DFT results

With r²SCAN+rVV10, we obtain for Rb10MnGa3Al6O20(OH)4 (space group P1) a formation enthalpy of -2.26 eV per atom.
Calculations on orthorhombic LuSc3Mo2N6 (space group C222) with r2SCAN yield a formation enthalpy of -1.59 eV per atom.
With r2SCAN, we obtain for orthorhombic Zr3FeC (space group Cmcm) a formation enthalpy of -0.39 eV per atom.
With r2SCAN, we obtain for tetragonal Cr2MnGe (space group P4/nmm) a formation enthalpy of 0.00 eV per atom.
With r²SCANh, we obtain for tetragonal LiMnSb (space group P4/nmm) a formation enthalpy of -0.57 eV per atom.
With r2SCAN, we obtain for trigonal K3Mg3Mn2Zn7P9 (space group P3m1) a formation enthalpy of -0.56 eV per atom.
Calculations on monoclinic W3Se6S4 (space group C2) with r²SCAN+rVV10 yield a formation enthalpy of -0.54 eV per atom.
With r2SCAN, we obtain for Hf3O4 (space group P-1) a formation enthalpy of -3.21 eV per atom.
With r²SCAN+rVV10, we obtain for tetragonal BiFeInTe4 (space group P4/nmm) a formation enthalpy of -0.14 eV per atom.
As measured, Sn (gray, Fd-3m) has a formation enthalpy of -0.5 kcal/mol, or -0.0217 eV/atom (298 K). Calculations on cubic tin (Sn) (space group Im-3m) with r2SCAN yield a formation enthalpy of 0.18 eV per atom.
With r²SCAN+rVV10, we obtain for orthorhombic VNi3P3 (space group Cmc21) a formation enthalpy of -0.60 eV per atom.
Calculations on PdTe2O5 (space group P-421m) with HSE06+D3 yield a formation enthalpy of -0.78 eV per atom.
With HSE06, we obtain for monoclinic SrLa2WO7 (space group P21/c) a formation enthalpy of -3.08 eV per atom.
Calculations on triclinic Ag5PO4 (space group P-1) with r²SCAN+rVV10 yield a formation enthalpy of -0.97 eV per atom.
Calculations on monoclinic YBe[BO3(OH)](OH) (space group P21/c) with r²SCAN+rVV10 yield a formation enthalpy of -2.61 eV per atom.
With r²SCAN+U+rVV10, we obtain for trigonal Ni3SnO5 (space group P-31m) a formation enthalpy of -1.18 eV per atom.